Q: What does r2SCAN give for Ir on Ga's site in GaAl7N8 (space group Cm) (an ordered alloy)?
A: The r_min(Ir–N), charge state q = -1 is 2.09 Å, the off-centre displacement of the Ir atom at charge -1 is 0.16 Å, the r_min(Ir–N), charge state q = -2 is 2.04 Å, the off-centre displacement of the Ir atom at charge -2 is 0.48 Å, the r_min(Ir–N), charge state q = -3 is 2.04 Å and the off-centre displacement of the Ir atom at charge -3 is 0.54 Å.

Task: estimate the r2SCAN result for an Ir atom occupying an In lattice site in InN.
Answer: r_min(Ir–N), charge state q = +3 1.91 Å, off-centre displacement of the Ir atom at charge +3 0.03 Å, r_min(Ir–N), charge state q = +2 1.95 Å and off-centre displacement of the Ir atom at charge +2 0.04 Å